the Hg<sub>0.4375</sub>Mg<sub>0.5625</sub>S<sub>0.375</sub>Se<sub>0.625</sub>/Hg<sub>0.0625</sub>Cd<sub>0.375</sub>Mg<sub>0.5625</sub>S<sub>0.875</sub>Te<sub>0.125</sub> interface (substrate: MgSe<sub>0.875</sub>Te<sub>0.125</sub>(001)) was studied in HSE06 + SOC, where its electron barrier from the first layer into the second equals 0.469 eV, its hole barrier from the first layer into the second equals 0.00605 eV, its calculated first layer's gap equals 1.71 eV and its calculated second layer's gap equals 2.18 eV.